Calculated properties

Calculations on an O atom (bonded to 3 In and 1 Ga; 2.80 Å from the defect) at an O vacancy (charge +2; the missing O was bonded to 1 In, 1 Ga and 1 Zn; nearest metals Zn at 2.1 Å, In at 2.5 Å, Ga at 3.0 Å, Ga at 3.1 Å and Ga at 3.5 Å) in a-InGaZnO4 (cooling rate 270 K/ps) with HSE06 on r2SCAN geometries (remark: such values missed their lab check; a learned potential made the glass; the sign means little, as η is near 1) yield a ¹⁷O QCC (C_Q) of -1.75 MHz.